Simulation summary

## fluorite-type PtAl2 [Fm-3m], neutral oxygen interstitial, 24-atom cell, Pt-rich
PBE results
remark: doubtful: it includes the strain energy of another functional's geometry
E_form: -1.14 eV

## SnO2 [Pbca], neutral Sn vacancy, 48-atom cell, Sn-rich
PBE+D3 results
remark: doubtful: it includes the strain energy of another functional's geometry
E_form: 10.73 eV

## ordered Sn0.5Ge0.5Te [Pm], neutral tellurium antisite on the germanium site (site 1 of 2), 24-atom cell, from the pure elements
SCAN results
remark: doubtful: it includes the strain energy of another functional's geometry
E_form: 0.92 eV

## Zn3SSe2 [P3m1], neutral Se vacancy (site 2 of 2), 24-atom cell, from the pure elements
PBE results
E_form: 3.31 eV

## 2H-WSe2, neutral selenium vacancy defect, 24-atom cell, W-rich
optB88-vdW results
remark: doubtful: it includes the strain energy of another functional's geometry
E_form: 1.96 eV

## ordered In0.25Ga0.25Al0.5N [P-42m], neutral interstitial nitrogen, 64-atom cell, from the pure elements
PET-OMat-S+D3(BJ) (machine-learned potential) results
E_form: 3.58 eV

## Ba2BiTaO6 [I4/m], neutral barium vacancy defect, 30-atom cell, from the pure elements
SevenNet-0 (machine-learned potential) results
E_form: 6.17 eV

## ordered Ge0.7Si0.3 [Cm], neutral germanium vacancy defect (site 6 of 7), 30-atom cell, Si-rich
LDA results
remark: doubtful: it includes the strain energy of another functional's geometry
E_form: 2.42 eV

## ordered MoS0.75SeTe0.25 [Pm], neutral tellurium antisite on the selenium site (site 1 of 4), 24-atom cell, from the pure elements
PET-OMat-S+D3(BJ) (machine-learned potential) results
E_form: 0.82 eV

## monoclinic GaTe [C2/m], neutral gallium antisite on the tellurium site (site 2 of 3), 36-atom cell, Ga-rich
MACE-MPA-0+D3(BJ) (machine-learned potential) results
E_form: 0.97 eV

## ordered Ga0.5Al1.5O3 [R3], neutral aluminum antisite on the gallium site, 40-atom cell, from the pure elements
PBE results
E_form: -3.00 eV

## rutile-type RuO2, neutral boron interstitial, 24-atom cell, Ru-rich
PBE results
remark: doubtful: it includes the strain energy of another functional's geometry
E_form: -1.09 eV

## ordered ZnSe0.5Te0.5 [P-4m2], neutral selenium antisite on the tellurium site, 32-atom cell, from the pure elements
PBE results
remark: doubtful: it includes the strain energy of another functional's geometry
E_form: -0.69 eV

## hexagonal La2O3, neutral lithium interstitial, under +1% of biaxial strain in the (0001) plane, 30-atom cell, O-rich
MACE-MPA-0 (machine-learned potential) results
E_form: 0.56 eV

## SrSi2 [R-3m], neutral strontium vacancy defect, 36-atom cell, Si-rich
r2SCAN results
remark: doubtful: it includes the strain energy of another functional's geometry
E_form: 1.25 eV

## InGaAlN3 [Imm2], neutral N vacancy (next to 2 Ga and 2 In), 30-atom cell, from the pure elements
MACE-MPA-0+D3(BJ) (machine-learned potential) results
E_form: 1.90 eV

## ordered KO3Br0.5Cl0.5 [R3m], neutral chlorine vacancy defect, 70-atom cell, from the pure elements
PBEsol results
E_form: 1.67 eV

## MgHfTa2O8 [C2], neutral tantalum vacancy defect (site 1 of 2), 24-atom cell, from the pure elements
PW91 results
remark: doubtful: it includes the strain energy of another functional's geometry
E_form: 16.18 eV

## CdHgZnSe3 [Imm2], neutral Cd vacancy, 30-atom cell, from the pure elements
PET-OMat-S+D3(BJ) (machine-learned potential) results
E_form: 2.74 eV

## ZrCuSiP [P4/nmm], neutral silicon antisite on the copper site, 32-atom cell, from the pure elements
PBEsol results
E_form: 2.24 eV

## RuNiSi2 [P21], neutral Ru vacancy, 32-atom cell, from the pure elements
r2SCAN+rVV10 results
remark: doubtful: it includes the strain energy of another functional's geometry
E_form: 2.35 eV

## ordered Sc0.5In0.5N [P4/mmm], neutral scandium vacancy defect, 32-atom cell, from the pure elements
PBEsol results
E_form: 8.85 eV

## 4H-SnS2 [P63mc], neutral S vacancy (site 2 of 2), 24-atom cell, S-rich
PBE+D3(BJ) results
E_form: 1.80 eV

## SnSi3Ge4 [Cm], neutral Ge vacancy (site 6 of 8), 48-atom cell, from the pure elements
vdW-DF-cx results
remark: doubtful: it includes the strain energy of another functional's geometry
E_form: 2.33 eV